Crystal, Symmetry, System, Functional, Remark, Static dielectric constant κ, measured
CaHOF, Pmn21, -, GGA-PBEsol, -, 7.3, -
LuAlWO6, P312, -, GGA-PBEsol, -, 23.7, -
Sr2Ag2AsPO8, Amm2, -, r²SCAN, -, 10.3, -
Na2ScO6I, R-3, -, GGA-PBEsol, -, 21.9, -
ordered Mg0.5Cd0.5O, Pmmn, -, GGA-PBEsol, -, 20.4, -
BaMgSnSe4, P4/nbm, on the lattice of BaMgTiSe4, GGA-PBEsol, -, 9.4, -
CsGeH3, R3m, -, GGA-PBEsol, -, 10.5, -
MgIn2S4, P-42m, -, r2SCAN+D3(BJ), -, 8.3, -
ordered Ga0.4Al0.6P, R3m, -, r²SCAN, -, 10.2, -
Mg2Be3S2Se3, R3m, -, r²SCAN, -, 7.7, -
La2YScO8, Cm, -, GGA-PBEsol, -, 17.6, -
Al2Te5, I4/m, -, PBEsol+D3(BJ)-ATM, -, 23.7, -
epsilon-Bi2O3, -, -1.5% biaxial strain in the (100) plane, r²SCAN, -, 26.4, unstrained Bi2O3 (P21/c): static permittivity = 40
YGaAl2N4, Pmm2, -, GAM, -, 11.6, -
In2GaAl2N5, R3m, +2% uniaxial strain along [1-100], r²SCAN, doubtful, 10.5, -
delafossite YCuO2, R-3m, -, GGA-PBEsol, -, 11.1, -